* La15GdO24 [C2]: r²SCAN and HSE06 longitudinal piezoelectric e constant maximised over direction 0.07 C/m², largest longitudinal piezoelectric charge coefficient 0.4 pC/N, largest shear piezoelectric strain coefficient 0.7 pC/N, abs(d<sub>h</sub>) 0.5 pC/N, maximum longitudinal piezoelectric voltage coefficient g<sub>33</sub>* 2.7 mV m/N, highest thickness coupling coefficient k_t² 0.0 %
* ZrVGe [I4/mmm]: r2SCAN one-dimensional r.m.s. amplitude of vibration of zirconium atoms at 0 K 0.034 angstrom, one-dimensional r.m.s. amplitude of vibration of vanadium atoms at 0 K 0.041 angstrom, one-dimensional r.m.s. amplitude of vibration of germanium atoms at 0 K 0.036 angstrom
* Li4P2O7 [P-1], at 300 K: r2SCAN phonon frequency at which cumulative κ<sub>lat</sub> reaches 50% of the total 60 cm⁻¹, phonon frequency at which cumulative κ<sub>lat</sub> reaches 90% of the total 146 cm⁻¹
* margarosanite (Ca<sub>2</sub>PbSi<sub>3</sub>O<sub>9</sub>): r2SCAN maximum phonon frequency 1075 cm⁻¹, highest zone-center longitudinal optical phonon frequency 1072 cm⁻¹, phonon band centre 442 cm⁻¹, equivalent Debye temperature for the first phonon frequency moment 849 K, largest phonon band gap 100 cm⁻¹, zero-point energy (ZPE) 82.3 meV per atom
* AgZn<sub>2</sub>F<sub>5</sub> [No. 63], p-type conduction: r²SCAN + SOC peak relaxation-time-normalized power factor at 300 K 19 ×10¹⁰ W/(m K² s), peak relaxation-time-normalized power factor at 600 K 26 ×10¹⁰ W/(m K² s), peak relaxation-time-normalized power factor at 900 K 28 ×10¹⁰ W/(m K² s)
* YCo<sub>2</sub>In [No. 51]: PBEsol plasma energy ħω_p per spin 1.8 eV, Fermi-level DOS for each spin direction 0.67 per eV per atom, electron–phonon coupling constant λ for each spin channel 1.60, spin-resolved λ<sub>tr</sub> (either spin channel) 1.10
* Ga<sub>2</sub>Te<sub>3</sub> [No. 109]: r²SCAN and r²SCAN+rVV10 low-frequency dielectric constant 9
* ordered Mg<sub>0.4</sub>Zn<sub>0.6</sub>Se<sub>0.2</sub>S<sub>0.8</sub> [No. 119], p-type conduction: r²SCAN + SOC S (300 K, doping 1e+18 cm⁻³) 628 μV K⁻¹, S (300 K, doping 1e+19 cm⁻³) 431 μV K⁻¹, S (300 K, doping 1e+20 cm⁻³) 244 μV K⁻¹, S (300 K, doping 1e+21 cm⁻³) 112 μV K⁻¹
* Cr<sub>2</sub>SiO<sub>4</sub> [No. 70], at 300 kelvin: r²SCAN+U 100 × F<sub>cubic</sub>/F<sub>harmonic</sub> at classical thermal displacements 15, four-phonon share of heat-carrying phonon scattering in per cent 13, coherence contribution to lattice thermal conductivity in percent 3
* SrNiC<sub>2</sub> [No. 38]: r2SCAN 44 component of the elastic stiffness tensor in Voigt notation 113 GPa, 55 component of the elastic stiffness tensor in Voigt notation 54.8 GPa, 66 component of the elastic stiffness tensor in Voigt notation 52.0 GPa
* majindeite (Mg<sub>2</sub>Mo<sub>3</sub>O<sub>8</sub>): r²SCAN+U dω_max/dP 4.3 cm-1/GPa, Grüneisen parameter of the highest-frequency mode 0.88, smallest Gruneisen parameter of phonon modes at 50 cm-1 and above 0.3, bulk modulus of elasticity 175 GPa
* rock-salt SnS [Fm-3m], electrons: r²SCAN + SOC (remark: The undoped crystal's own electrons and holes change the coefficient by 10 μV/K or more up to 10¹⁹ per cm³ at 300 K, up to 10²⁰ at 600 K and up to 10²⁰ at 900 K, and the second set's often at heavier doping and lower temperature too. Those values hang on the gap, and on giving electrons and holes the same relaxation time. r2SCAN usually makes a gap too narrow. HSE06 gives these bands a gap of 0.15 eV) peak relaxation-time-normalized power factor at 300 K 25 ×10¹⁰ W/(m K² s), peak relaxation-time-normalized power factor at 600 K 45 ×10¹⁰ W/(m K² s), peak relaxation-time-normalized power factor at 900 K 70 ×10¹⁰ W/(m K² s)
* PtSnS [No. 29]: r2SCAN one-dimensional r.m.s. amplitude of vibration of platinum atoms at 0 K 0.028 angstrom, one-dimensional r.m.s. amplitude of vibration of tin atoms at 0 K 0.033 angstrom, one-dimensional r.m.s. amplitude of vibration of sulfur atoms at 0 K 0.045 angstrom
* BaBAsS<sub>4</sub> [No. 62]: r²SCAN+rVV10 (remark: without LO-TO splitting) highest phonon wavenumber at q = 0 (without LO–TO splitting) 953 cm⁻¹
* BaCuTeF [P4/nmm]: HSE06 + SOC intrinsic carrier density at 900 K 1.1e+15 per cm³
* Sm3CuSnS7 [P63]: r2SCAN highest polar LO phonon frequency 394 cm⁻¹
* K2NiF4-type Rb<sub>2</sub>MnF<sub>4</sub>: r²SCAN+U one-dimensional r.m.s. amplitude of vibration of rubidium atoms at 0 K 0.051 angstrom, one-dimensional r.m.s. amplitude of vibration of manganese atoms at 0 K 0.044 angstrom, one-dimensional r.m.s. amplitude of vibration of fluorine atoms at 0 K 0.073 angstrom
* LaCr(PO<sub>4</sub>)<sub>2</sub> [No. 147]: r²SCAN+U one-dimensional r.m.s. amplitude of vibration of lanthanum atoms at 298 K 0.099 angstrom, one-dimensional r.m.s. amplitude of vibration of chromium atoms at 298 K 0.062 angstrom, one-dimensional r.m.s. amplitude of vibration of phosphorus atoms at 298 K 0.065 angstrom, one-dimensional r.m.s. amplitude of vibration of oxygen atoms at 298 K 0.093 angstrom
* LiRhIn<sub>2</sub> [No. 225]: r2SCAN electron–phonon coupling constant λ 0.37, relative contribution of the three lowest phonon branches to λ 53 %, superconducting transition temperature 0.12 K, anisotropic superconducting transition temperature 0.14 K, McMillan T<sub>c</sub> 0.14 K, T<sub>c</sub>^AD 0.14 K
* skippenite (Bi<sub>2</sub>TeSe<sub>2</sub>), electrons in the conduction band: HSE06 + SOC peak relaxation-time-normalized power factor at 600 K with S at least 100 μV K⁻¹ in absolute value 5.7 ×10¹⁰ W/(m K² s), peak relaxation-time-normalized power factor at 900 K with S at least 100 μV K⁻¹ in absolute value 12 ×10¹⁰ W/(m K² s)
* BiGeTe<sub>3</sub> [No. 162], at 300 kelvin: r²SCAN+rVV10 frequency at which the normalised accumulated lattice thermal conductivity for 100 nm crystallites reaches 50% 31 cm⁻¹, frequency at which the normalised accumulated lattice thermal conductivity for 100 nm crystallites reaches 90% 76 cm⁻¹
* BaYAgSe<sub>2</sub>S [No. 63], at 600 kelvin: r²SCAN+rVV10 lattice thermal conductivity along the a axis 1.5 W/mK, b-axis lattice thermal conductivity 0.92 W/mK, κ<sub>L</sub>,c 1.3 W/mK
* HgCd4Te5 [R3m], electrons: HSE06 + SOC S (600 K, doping 1e+18 cm⁻³) -261 μV K⁻¹, S (600 K, doping 1e+19 cm⁻³) -106 μV K⁻¹
* Sr2YMoO6 [C2/m]: r²SCAN+U net spin moment 0.0 μ_B/atom